Computed values

Task: estimate the DFT-r2SCAN result for SrCuSi4O10 (P4/ncc).
Answer: conduction-band effective mass parallel to the ab plane 33 m₀

Q: What does DFT-r2SCAN give for KNb3O6(TeO3)2 (Pbcm)?
A: The electron m* (∥ c) is 0.55 m₀, the me* along b is 7.2 m₀ and the me* along a is 12 m₀.

Task: estimate the r2SCAN+rVV10 result for the strontium plutonium chloride Sr2PuCl8 (C2/m).
Answer: effective electron mass at 11° to the [101] direction 49 m₀

Task: estimate the r2SCAN+U result for NaFe2Mo3O12 (P-1).
Answer: conduction-band effective mass at 9° from the a axis 6.4 m₀ and me* at 8° from b 9.9 m₀

Task: estimate the DFT-r2SCAN result for the cesium dysprosium fluoride Cs3DyF6 (C2/m).
Answer: effective mass of electrons at an angle of 5° to the normal of the (100) plane 0.46 m₀, me* along b 0.49 m₀ and electron effective mass at 5° from the c axis 0.57 m₀

Task: estimate the DFT-r2SCAN result for Pr6N3S4Br (Pnma).
Answer: me* along a 1.4 m₀, me* along b 1.5 m₀ and electron m* (∥ c) 11 m₀

Q: What does DFT-r2SCAN give for the potassium sodium cadmium oxide KNaCdO2 (C2/m)?
A: The me* along b is 0.33 m₀, the effective mass of electrons at an angle of 2° to the normal of the (100) plane is 0.40 m₀ and the electron effective mass at 2° from the c axis is 0.53 m₀.

Q: What does r2SCAN+U give for K2NiN4O12 (Cc)?
A: The me* along b is 4.9 m₀, the effective mass of electrons at an angle of 7° to the normal of the ab plane is 26 m₀ and the conduction-band effective mass at 7° from the a axis is 30 m₀.

Task: estimate the r2SCAN+U result for CoZnGe2O6 (P-1).
Answer: effective mass of electrons at an angle of 3° to the normal of the (100) plane 0.30 m₀, effective electron mass at 16° to the [011] direction 0.34 m₀ and effective electron mass at 16° to the [01−1] direction 0.35 m₀

Task: estimate the r2SCAN+rVV10 result for Rb2PaU2S6 (C2/m).
Answer: me* along b 0.61 m₀, effective mass of electrons at an angle of 7° to the normal of the (100) plane 0.73 m₀ and electron effective mass at 7° from the c axis 1.4 m₀

Q: What does r2SCAN+rVV10 give for the potassium bismuth bromide K3BiBr6 (P2_1/c)?
A: The me* along b is 1.1 m₀, the conduction-band effective mass at 2° from the a axis is 2.7 m₀ and the effective mass of electrons at an angle of 2° to the normal of the ab plane is 6.0 m₀.

Q: What does r2SCAN+rVV10 give for C16H18OS (P-1)?
A: The conduction-band effective mass at 4° from the a axis is 4.1 m₀ and the effective electron mass at 16° to the b* axis is 34 m₀.

Task: estimate the DFT-r2SCAN result for CaPa2MoO8 (Cmmm).
Answer: me* along a 2.2 m₀, electron m* (∥ c) 3.3 m₀ and me* along b 15 m₀

Task: estimate the DFT-r2SCAN result for SrCrNpO6 (P-31c).
Answer: conduction-band effective mass parallel to the ab plane 4.6 m₀

Task: estimate the DFT-r2SCAN result for Ba2Cu2O3 (C2/m).
Answer: conduction-band effective mass at 31° from the a axis 0.58 m₀, me* along b 1.5 m₀ and effective mass of electrons at an angle of 31° to the normal of the ab plane 1.7 m₀

Task: estimate the r2SCAN+U result for Ba4Fe2WMoO12 (C2).
Answer: me* along b 0.95 m₀, effective mass of electrons at an angle of 18° to the normal of the (100) plane 2.8 m₀ and electron effective mass at 18° from the c axis 8.3 m₀

Q: What does DFT-r2SCAN give for the potassium silver lead fluoride K2Ag2PbF6 (C2/m)?
A: The conduction-band effective mass at 4° from the a axis is 0.87 m₀, the me* along b is 1.1 m₀ and the effective mass of electrons at an angle of 4° to the normal of the ab plane is 1.2 m₀.

Q: What does r2SCAN+rVV10 give for Cu2K4SbAs (Amm2)?
A: The me* along a is 0.23 m₀, the electron m* (∥ c) is 0.74 m₀ and the me* along b is 0.78 m₀.

Task: estimate the r2SCAN+rVV10 result for the cobalt indium telluride CoIn2Te4 (I-42m).
Answer: conduction-band effective mass parallel to the ab plane 0.53 m₀ and electron m* (∥ c) 0.34 m₀

Task: estimate the r2SCAN+U result for Sr4FeMoO8 (C2/m).
Answer: effective electron mass at 2° to the [10−1] direction 0.74 m₀ and effective electron mass at 2° to the [101] direction 0.95 m₀

Q: What does DFT-r2SCAN give for AuGeP2O8 (C2/m)?
A: The effective electron mass at 21° to the [101] direction is 3.1 m₀, the effective electron mass at 14° to the [10−1] direction is 5.0 m₀ and the me* along b is 7.5 m₀.

Task: estimate the DFT-r2SCAN result for the barium yttrium silver oxide BaYAgO3 (P2_1/m).
Answer: electron effective mass at 17° from the c axis 0.56 m₀, me* along b 0.89 m₀ and effective mass of electrons at an angle of 17° to the normal of the (100) plane 1.2 m₀

Task: estimate the r2SCAN+rVV10 result for Ca2SrPo3 (Immm).
Answer: me* along a 0.35 m₀, electron m* (∥ c) 0.36 m₀ and me* along b 0.37 m₀

Q: What does r2SCAN+rVV10 give for the calcium tin selenide Ca2SnSe3 (P-3m1)?
A: The conduction-band effective mass parallel to the ab plane is 0.23 m₀ and the electron m* (∥ c) is 0.83 m₀.